| compound | case | functional | remark | NN distance around Li [angstrom] |
|---|---|---|---|---|
| interstitial Li in amorphous SnO2 | charge +1, mean over cells' lowest sites | r2SCAN | this method missed its lab check; a learned potential made the glass | 1.88 |
| interstitial Li in amorphous Si2N2O | charge 0, mean over cells' lowest sites | r2SCAN | this method missed its lab check; a learned potential made the glass; an electronic state is unsure; the guest binds to a flaw of the glass in some cells; charge or spin leaves the guest in some cells | 1.89 |